| Crystal | Symmetry | System | Theory | Remark | Substitution energy [eV] |
|---|---|---|---|---|---|
| Cu2B2S3Se | C2 | Pd substituting for Cu, 1 in 8 | DFT-LDA | doubtful: it includes the strain energy of another functional's geometry | 0.97 |
| α-PbO2-type TiO2 | - | titanium-site phosphorus (PTi), sublattice concentration 1/16 | r²SCAN | - | 5.49 |
| Heusler TiCo2Al | - | aluminum-site rhenium (ReAl), sublattice concentration 1/8 | optB86b-vdW | doubtful: it includes the strain energy of another functional's geometry | 2.53 |
| Cu2GaAlTe4 | I-42m | copper-site zinc (ZnCu), sublattice concentration 1/8 | PET-OMat-S (machine-learned potential) | - | -0.06 |
| zinc blende BeS | - | beryllium-site carbon (CBe), sublattice concentration 1/27 | WC | doubtful: it includes the strain energy of another functional's geometry | 7.04 |
| YIr3B2 | P6/mmm | N substituting for B, 1 in 12 | GGA-PBEsol | - | 2.32 |
| Al2PBi | I-42d | phosphorus-site silicon (SiP), sublattice concentration 1/8 | HSE | doubtful: it includes the strain energy of another functional's geometry | 2.26 |
| delta′-Ti2N | I41/amd | Sb substituting for Ti, 1 in 20 | r2SCAN+D3(BJ)+SOC | doubtful: it includes the strain energy of another functional's geometry | 4.54 |
| In4Al2NP5 | Pm | aluminum-site germanium (GeAl) (site 2 of 2), sublattice concentration 1/4 | r2SCAN+rVV10 | - | 1.81 |
| γ2-Mn5Al8 | R3m | Hg substituting for Al (next to 8 Al and 3 Mn), 1 in 16 | r²SCAN | - | 0.83 |
| Ag2In2GeO6 | C2/m | F substituting for O (4-fold site), 1 in 18 | WC | doubtful: it includes the strain energy of another functional's geometry | -0.75 |
| Sr3Fe3Si2SbO14 | P321 | Mn substituting for Fe, 1 in 6 | BEEF-vdW | not the ground state; doubtful: it includes the strain energy of another functional's geometry | -0.89 |
| Ca4Bi2O | I4/mmm | As substituting for Bi, 1 in 10 | PET-OMat-S (machine-learned potential) | - | -0.68 |
| TaNb2VN4 | P-6m2 | Cr substituting for V, 1 in 4 | PET-OMat-S (machine-learned potential) | - | 1.54 |
| Ba2AlTe4 | P21/m | I substituting for Te (site 1 of 3), 1 in 16 | r2SCAN+SOC | doubtful: it includes the strain energy of another functional's geometry | -0.40 |
| TiCoSi4 | R-3m | Al substituting for Si (6-fold site), 1 in 16 | r²SCAN | - | 0.02 |
| SrPdAuSi2 | I-4m2 | silicon-site indium (InSi), sublattice concentration 1/10 | r²SCAN | - | 0.01 |
| MgSiO3 post-perovskite | Cmcm | Cr substituting for Mg, 1 in 12 | r²SCAN | - | 3.24 |
| Ba2Cu4AsSb3 | C222 | antimony-site phosphorus (PSb) (4-fold site), sublattice concentration 1/9 | r²SCAN | - | -0.12 |
| Bi5SbS3Te6 | - | Se substituting for Te (site 2 of 6) in a sheet, 1 in 12 | r²SCAN | doubtful: the cells may differ in a second way, such as a distortion that only some of them made, so their differences needn't come from the stated change | -0.49 |
| YScAl2N4 | R3m | yttrium-site strontium (SrY), sublattice concentration 1/4 | BLYP | doubtful: it includes the strain energy of another functional's geometry | 3.79 |
| Ag4Al3 | I4mm | aluminum-site silicon (SiAl) (site 1 of 3), sublattice concentration 1/15 | r²SCAN | - | 0.72 |
| L12 PtNi3 | Pm-3m | nickel-site copper (CuNi), sublattice concentration 1/24 | GGA-PBEsol | - | 0.09 |
| NiAs-type SnCu | P63/mmc | Fe substituting for Cu, 1 in 16 | MACE-MPA-0 (machine-learned potential) | - | 0.44 |